Computed values

Task: estimate the r2SCAN result for MgYNi4 in F-43m.
Answer: atomic volume 13.9 Å3/atom